{"compound": "BaCaMg", "space_group": "I4mm", "system": "Ag substituting for Mg, 1 in 9", "method": "PET-OMat-S (machine-learned potential)", "ΔE_sub [eV]": -0.4}